DFT results

K2LiAlP2 (Ibam, orthorhombic), O on the P site, at the allowed chemical potentials that minimize its formation energy; r2SCAN with HSE06 band edges; midgap formation energy 1.44 eV
Al2SbAs (P-4m2, tetragonal), Mg on the Al site, at the allowed chemical potentials that minimize its formation energy; r2SCAN+rVV10 with HSE06 band edges (remark: further charges may be stable); midgap formation energy 0.51 eV